Calculated properties

compound  space group  case  method  remark  ionization potential [eV]
NpO2  Fm-3m  (110) surface, 9.4 Å film  HSE  -  4.3
monoclinic InGa5Te3Se3  Cm  two-dimensional structure, 1-layer  LDA  doubtful  5.3
tetragonal KMnCl3(100)  P4/mbm  6.9 Å thin film  HSE03  not the ground state  6.3
orthorhombic InGaAlP3(110)  Cmc2_1  11.6 Å thin film  HISS  -  6.1
orthorhombic BaBF5(100)  Pmn2_1  5.0 Å thin film  PBEsol+D3  -  8.8
AgZn2BO4  I-42m  (100) surface, 4.7 Å film  HLE17  -  7.6
ScOCl  Pmmn  sheet, 2 layers  HISS  -  9.9
tetragonal Na3SbS4  P-421c  (100) surface, 10.6 Å film  r2SCAN+D3(BJ)-ATM  -  6.5
HfTi2SiO8  Imm2  (100) surface, 9.6 Å film  r²SCAN  -  7.7
Zn3SSeTe  Imm2  (100) surface, 10.1 Å film  r²SCAN  -  5.5
rhombohedral YLuO3(0001)  R-3  5.0 Å thin film  GGA-PBEsol  -  3.2
tetragonal Fr2SnI4(100)  I4/mmm  15.3 Å thin film  GGA-PBEsol  -  4.6
YPSe4  -  two-dimensional structure  r²SCAN  -  6.3
monoclinic RbAgO2(100)  C2/c  13.1 Å thin film  GGA-PBEsol  -  4.9
orthorhombic Cu2HgGeSe2Te2(110)  Fmm2  14.9 Å thin film  HSE12  -  5.0
trigonal In4P3As(11-20)  P3m1  4.2 Å thin film  r2SCAN+D3(BJ)-ATM  -  5.7
monoclinic Na2HgF4(010)  C2/m  8.5 Å thin film  HSE  -  7.3
orthorhombic PtSnS(100)  Pca2_1  12.2 Å thin film  MS0  -  4.8
monoclinic SbAsTe3  C2/m  two-dimensional structure, 1-layer  r2SCAN+D3(BJ)  -  4.8
Ca2MnI6  R-3  sheet, 1 layer  r2SCAN+rVV10  -  6.5
Sb3AsS6  -  neutral As-on-Sb antisite (As_Sb) (3-fold site) in a sheet, supercell of 40 atoms  MS-B86bl  doubtful  5.4
tetragonal K2NaNbO4(100)  I-4  8.6 Å thin film  BEEF-vdW  -  4.8
CdZn4O5  I-4  (100) surface, 3.7 Å film  WC  -  6.1
monoclinic NaSO2Br(010)  P2_1/m  5.5 Å thin film  r²SCAN  -  6.8
orthorhombic HgGeSe(110)  Pmn2_1  16.6 Å thin film  HSE  -  4.7
tetragonal Sn4GeTe5(100)  I4  14.7 Å thin film  r²SCAN  -  4.5
orthorhombic BaSe3(001)  Cmcm  11.7 Å thin film  HSE  -  5.1
monoclinic InAl2P2As(010)  Cm  4.0 Å thin film  r²SCAN  -  6.0
SiBiTe3  -  two-dimensional structure  HISS  -  6.0
trigonal Sn3SeTe2(11-20)  P-3m1  8.7 Å thin film  revTPSS  -  4.6
monoclinic KCl2(010)  C2/m  6.5 Å thin film  TASK  -  5.9
tetragonal Cs2PdH4(100)  P4_2/mnm  6.1 Å thin film  WC  -  4.0